Calculated properties

Calculations on a 2D sheet of IO$_{3}$ (space group P$\bar{1}$) (1-layer) with PBE0@PBE yield a valence band maximum below the vacuum level of 9.6 eV. With r²SCAN, we obtain for a (10$\bar{1}$0) slab of cesium dichloroiodate (CsICl$_{2}$) (space group R$\bar{3}$m) (7.2 Å thick) a valence band maximum below the vacuum level of 6.2 eV.